First-principles data

| Crystal | System | Functional | Remark | Total magnetization of the cell [μ_B] | max. atomic spin moment m$_{s}$ [μ_B] |
|---|---|---|---|---|---|
| AlAs | nickel incorporated on the aluminum sublattice, 1 in 16 | LDA | doubtful: the moment doesn't fit the electron count, so bands are partly filled on this k-mesh | 1.888 | 0.844 |